Computed values

tantalum phosphide (#187), (11-20) plane strained biaxially by -0.75% by r2SCAN meta-GGA → DOS near EF (about ±0.2 eV) 0.143 states/eV per atom, elastic strain energy 2.445 meV/atom, mean in-plane stress (negative in compression) -3.253 GPa
zinc blende hafnium nitride, +2% (110) biaxial strain, out-of-plane dimension fixed by DFT (PBE) → DOS near EF (about ±0.2 eV) 0.334 states/eV per atom, Fermi-surface average of vF 7.281 10⁵ m/s